Calculated properties

Crystal  Case  Method  Remark  Result
splitting of surface-bound (CH$_{3}$)$_{3}$CNH$_{2}$ into surface-bound CH$_{3}$C(CH$_{2}$)(CH$_{3}$)NH$_{2}$ and one hydrogen adatom on ruthenium (0001) precovered with methylcyclopentadienyl at an areal density of 1.9 nm⁻²  1.59 nm² of surface per periodic cell  optB88-vdW//rev-vdW-DF2  the same calculation in rev-vdW-DF2 missed its lab check on clean surfaces' barriers; the clean surface's cell may differ in width  TS energy shift, covered minus clean surface, gas-referenced 0.38 eV
a shorted capacitor of tetragonal (P4mm) PbZr0.5Ti0.5O3 (001) between Cr(001) electrodes  17 cation planes thick, ending in PbO, ordered alloy, bcc Cr strained to fit the film, abrupt single-domain model, at the interface that the polarization points away from  r²SCAN+rVV10  not checked against measurements  areal number density of film O to electrode Cr contacts 6.3 per nm²; smallest interatomic separation between film-side O and electrode-side Cr 1.69 Å; mean contact distance d(O_film–Cr_electrode) 1.71 Å; areal number density of film Pb to electrode Cr contacts 6.3 per nm²; smallest interatomic separation between film-side Pb and electrode-side Cr 2.67 Å; mean contact distance d(Pb_film–Cr_electrode) 2.67 Å
ceria (cerium(IV) oxide)  rhodium replacing cerium (RhCe)  DD-RSH-CAM  -  zero-phonon energy for hole capture at a centre of charge -2 2.61 eV; lattice relaxation energy for hole capture by the -2 charge state 0.76 eV; mean phonon energy E$_{ph}$ for capture of a hole by the -2 charge state 65 meV; lower-bound estimate of the Huang–Rhys parameter S for hole trapping in charge state -2 11.7; crossing-point barrier for nonradiative multiphonon hole capture by the center in charge state -2 1.13 eV; E$_{em}$ (radiative h⁺ capture, initial charge -2) 1.85 eV
a-InZnO (In:Zn = 2:1)  In atom (bonded to 5 O at 2.04 to 2.19 Å), pristine structure from quench run 3  r2SCAN  such values missed their lab check, which had only other elements; a learned potential made the glass  ¹¹⁵In quadrupolar coupling constant C_Q 325 MHz; quadrupolar asymmetry parameter η$_{Q}$ 0.36